First-principles data

Q: What does r²SCAN+rVV10//rev-vdW-DF2 give for the reaction Al(CH3)3Cl* + MoO2Cl* → Al(CH3)2Cl* + MoO2(CH3)Cl* on Mo(321) (remark: the same calculation in rev-vdW-DF2 missed its lab check; close to its periodic image, so may depend on the cell's size; the barrier may be far too high, as the path may not begin at the reactant's lowest pose; only an estimate, as no saddle converged)?
A: The activation energy relative to the separately adsorbed reactants is 0.21 eV.

Task: estimate the RPBE//rev-vdW-DF2 result for the step ZnF(ad) + H(ad) → HF(ad) + Zn(ad) on the Ir (111) facet (remark: the saddle is only one stage's, and another may be higher; DFT didn't follow the whole path).
Answer: activation energy relative to the separately adsorbed reactants 0.94 eV

Task: estimate the rev-vdW-DF2 result for the reaction Ru(Me-amd)2(CO)2* + H* → Ru(Me-amd)(CO)2* + HMe-amd* on Ru(0001) precovered with 10.1 H per nm² (1.59 nm² cell, HMe-amd: N,N'-dimethylacetamidine, Me-amd: N,N'-dimethylacetamidinate) (remark: this method missed its lab check on clean surfaces' barriers; the search may have missed a lower arrangement of the layer; the barrier may be too low, as DFT didn't follow the whole path; DFT didn't follow the whole path).
Answer: activation energy relative to the separately adsorbed reactants 0.86 eV

Q: What does optB88-vdW//rev-vdW-DF2 give for cyclo[CCCH2CH2CHCHCH2CH](ads) + O(ads) → cyclo[CCCH2CHCHCHCH2CH](ads) + OH(ads) on Rh(211) (remark: the same calculation in rev-vdW-DF2 missed its lab check)?
A: The activation energy relative to the separately adsorbed reactants is 1.52 eV.

Task: estimate the r²SCAN+rVV10//rev-vdW-DF2 result for the reaction between surface-bound N2H4 and one fluorine adatom to give NH2NH and HF, both adsorbed, on the N-terminated (10-11) face of epsilon-phase TaN (remark: the same calculation in rev-vdW-DF2 missed its lab check; a reactant or product has no intact minimum).
Answer: activation energy relative to the separately adsorbed reactants 1.96 eV

Q: What does r²SCAN+rVV10//rev-vdW-DF2 give for *Ta(CH3)3Cl + *AlH(CH3)2Cl → *Ta(CH3)4Cl + *AlH(CH3)Cl on Al-terminated Al3Ta(110) (remark: the same calculation in rev-vdW-DF2 missed its lab check; close to its periodic image, so may depend on the cell's size)?
A: The activation energy relative to the separately adsorbed reactants is 2.03 eV.